a-HfO2 with a surface OH coverage of 6.7 per nm², tetrakis(dimethylamido)hafnium adsorbed on a full inhibitor layer of ethanol (bound by EtOH + OH* → C2H5O* + H2O; 5.9 per nm²), less one molecule per cell,, 1.19 nm² cell, gas at 10 Pa by transition-state theory on HSE06-D3(BJ)//r²SCAN+rVV10 (remark: not checked against measurements; one patch of a glass that a learned potential made; with estimated vibrations) => log₁₀ of the equilibrium fractional surface coverage of the undissociated molecule at 250 °C, reactions excluded -7.0
β-Si3N4 (0001) facet functionalized with NH2 at 6.0/nm² and NH at 6.0/nm², W atom (in Cl4W; bonded to 4 Cl, and to N of the surface) of the adsorbed product of the step N-H* + WCl5 → N-WCl4* + HCl, coverage 0.67 per nm² by r²SCAN ΔSCF on r²SCAN+rVV10 geometries (remark: not checked against measurements; the product may have lower forms; about the mean of a spin-split line; less sure for a transition metal in a compound) => W 4f7/2 binding energy shift relative to W bonded to 6 F in gas-phase WF6 -8.51 eV, W 4f7/2 initial-state shift vs. W bound to 6 F in WF6(g) -6.26 eV, final-state relaxation contribution to the W 4f7/2 chemical shift from tungsten bonded to 6 fluorine atoms in the free WF6 molecule -2.25 eV
gas-phase dissociation SiF3(OiPr)⁺ → SiF2(OiPr)⁺ + F by ωB97M-V//ωB97X-D3(BJ) (remark: not checked against measurements) => fragmentation energy at 0 K 4.11 eV
unpassivated NiO(100) surface, etch step HCl(g) → Cl (on 1 Ni) + H (on 1 O) (HCl splitting its H-Cl bond, starting over Ni and O), 1.38 nm² cell by r²SCAN+rVV10 (remark: not checked against measurements; no Hubbard U) => energy of the product relative to the separated reactants -1.26 eV
gas-phase dissociative ionization e⁻ + Hf(NMe2)2(OMe) → Hf(NMe2)(OMe) + NMe2⁺ + 2 e⁻ by r²SCAN-D4//ωB97X-D3(BJ) (remark: not checked against measurements; a ground state's spin is unsure; the ion is taken intact, though it has a lower isomer) => thermochemical reaction threshold ΔE(0 K) 12.59 eV
3C-silicon carbide, point defect Ni_Si, charge +2, no free-carrier scattering, 1e20 defects/cm³ by HSE06 (partly with r²SCAN force constants) + T-matrix and Boltzmann transport (remark: the same calculation in r2SCAN missed its lab check on dopants that give free carriers; the defect's scattering is probably a little low; may not be converged in the phonon mesh; from a small supercell, whose images affect the defect strongly) => decrease in the lattice contribution to the thermal conductivity at 300 K 53 %, additional thermal resistivity at 300 K 2.1 m K/kW
low-density a-InGaZnO4 (ρ = 5.24 g/cm³), In atom (bonded to 5 O; 2.74 Å from the defect) at interstitial H (charge +1; as a hydroxyl; nearest metals Zn at 2.5 Å, In at 2.7 Å, Ga at 3.2 Å, Ga at 3.4 Å and Zn at 3.5 Å) by DFT-r2SCAN (remark: not checked against measurements; a learned potential made the glass; without the cell's charged background, about 0.2 eV higher per unit of positive charge; with the core hole its sign may differ) => In 1s binding energy shift in the initial-state approximation, relative to the In mean in the pristine film 0.31 eV, ΔEB(In 1s, initial state) with respect to the same site in the defect-free cell 0.17 eV
fragmentation of gaseous SnCl2I2⁺ to SnClI2⁺ and a neutral Cl atom by ωB97M-V//ωB97X-D3(BJ) (remark: not checked against measurements) => fragmentation energy at 0 K 1.77 eV
monoclinic zirconia in P2_1/c, point defect Ni_Zr by DFT-r2SCAN => unpaired electron number in the q = +2 state 0.0, unpaired electron number in the q = 0 state 0.0, unpaired electron number in the q = -1 state 1, unpaired electron number in the q = -2 state 2, unpaired electron number in the q = -3 state 1, m_loc(Ni), q = -1, PAW-sphere projection 0.94 μ_B
amorphous Al2O3 with 7.2 OH per nm², reaction O-H* + MoO2Cl2 → O-MoO2Cl* + HCl at a full inhibitor layer of iodoethane (bound by EtI + H* → C2H5* + HI; 4.5 per nm²), 1.11 nm² cell by r²SCAN+rVV10 (remark: not checked against measurements; a higher saddle may lie on the way; an unconfirmed saddle; one patch of a glass that a learned potential made; the slab has a lower form) => transition-state energy relative to the separated reactants -0.54 eV, activation energy from the adsorbed state 0.46 eV
monoclinic (P21/c) HfO2 with Al on 3.12% of the cation sites and Nb on 3.12% of the cation sites, stress-free, one quasi-random Hf30AlNbO64 cell by DFT (LDA) => mean static dielectric constant at fixed strain 17.9, lowest principal low-frequency permittivity at constant strain, electronic plus ionic 14.6, intermediate principal component of the static permittivity tensor (clamped) 18.6, maximum principal value of the clamped static dielectric tensor (constant strain) 20.5
gaseous CoH(CH3O)(CO)2(NO) by ωB97X-D3(BJ) (remark: spin-contaminated; a species has a lower, rearranged form) => μ_tot 1.87 D
bare Cu(111) surface, reaction HfCp2Me2 → Hf(C5H5)2Me* + Me* (HfCp2Me2 = bis(cyclopentadienyl)dimethylhafnium), 0.88 nm² cell by optB88-vdW//r²SCAN+rVV10 (remark: r2SCAN+rVV10 missed its lab check on barriers; a lower path may exist) => activation energy from the adsorbed state 0.96 eV, transition-state energy relative to the separated reactants 0.09 eV
AlN(0001), with NH2 on three in four of the top Al atoms and NH3 on the rest, reaction N-H* + Hf(MeCp)2Me2 → N-Hf(MeCp)2Me* + CH4 (with that N pulled off the surface in the product's settled form, so that the unit has no bond to the surface; Hf(MeCp)2Me2 = dimethylbis(methylcyclopentadienyl)hafnium), 1.00 nm² cell by r²SCAN+rVV10 (remark: a product has no bond to the surface, and might desorb; the polar slab has an unscreened field) => newly formed Hf-N bond length in the product 2.37 Å
amorphous In-Ga-Zn oxide (In:Ga:Zn = 3:2:1), O atom (bonded to 3 In and 1 Ga at 1.94 to 2.28 Å), defect-free, quenched sample 2 by DFT-r2SCAN (remark: such values missed their lab check; a learned potential made the glass) => nuclear quadrupole coupling constant C_Q of ¹⁷O -2.63 MHz, quadrupolar asymmetry parameter ηQ 0.67
amorphous In-Ga-Zn oxide (In:Ga:Zn = 2:1:3), O atom (bonded to 3 In and 1 Ga; 2.75 Å from the defect) at an O vacancy holding two H (charge 0; as two H on metals; the missing O was bonded to 1 In and 2 Zn; nearest metals Zn at 2.2 Å, In at 2.2 Å, Zn at 2.4 Å, In at 2.9 Å and Zn at 3.2 Å) by HSE06 on r²SCAN geometries (remark: such values missed their lab check; a learned potential made the glass; the sign means little, as η is near 1) => nuclear quadrupole coupling constant C_Q of ¹⁷O -3.08 MHz